Au2AgIn in No. 119 by MGGAC → density of electronic states g(E) within roughly 0.2 eV on either side of the Fermi level 0.281 states/eV per atom, mean Fermi velocity ⟨v_F⟩ 11.65 10⁵ m/s
BaRu2Ge2 in No. 70, (010) surface plane, 13.1 Å thick by GGA-PBEsol → density of electronic states g(E) within roughly 0.2 eV on either side of the Fermi level 0.637 states/eV per atom
RhInBi in F-43m, (110) surface, 20.5 Å film by HSE12 → density of electronic states g(E) within roughly 0.2 eV on either side of the Fermi level 0.345 states/eV per atom
Mg3VRh4 in No. 166, (10-10) surface plane, 3.7 Å thick by r²SCAN → density of electronic states g(E) within roughly 0.2 eV on either side of the Fermi level 0.611 states/eV per atom